HSE06 gives a (110)-oriented Bi₂SeO₆ surface in Ccce (5.3 Å thin film) a calculated band gap of 4.38 eV. r2SCAN gives a (112̄0)-oriented ordered HfSb₀.₂₅As₀.₂₅P₀.₅ surface in P6̄m2 (3.7 Å thin film) a mean distance to the nearest neighbour of 2.574 Å, a distance between the film's outermost nuclei of 3.416 Å and a shortest distance between two atoms of 2.516 Å. PBEsol gives a (101̄0)-oriented Co₇Ni₂ surface in P3̄1m (11.0 Å thin film) a calculated band gap of 0.00 eV. HSE06 gives La2YNi in Pnma (remark: doubtful: it includes the strain energy of another functional's geometry) a formation energy of -0.17 eV per atom. r2SCAN+SOC predicts that a neutral C vacancy (site 1 of 3) in Hf4VC5 in R-3m (30-atom cell, from the pure elements) (remark: doubtful: it includes the strain energy of another functional's geometry) has a formation energy of 1.20 eV. LDA gives a (100)-oriented Y₂AuSi₂ surface in P4/mbm (13.6 Å thin film) a work function of 2.95 eV. r2SCAN predicts that a (010)-oriented ordered Sn₀.₂₅Ge₀.₇₅Se₀.₇₅Te₀.₂₅ surface in Cm (10.1 Å thin film) has a calculated smallest direct gap of 1.144 eV. HSE06 predicts that a neutral Rb vacancy (V_{Rb}) in RbGeF₂Cl in P2₁/m (40-atom supercell, referenced to the pure elements) (remark: doubtful: it includes the strain energy of another functional's geometry) has a formation energy of 5.04 eV.